DFT results

Calculations on BaAuIn2 (Cmcm) with PBE yield a calculated E_gap of 0.00 eV.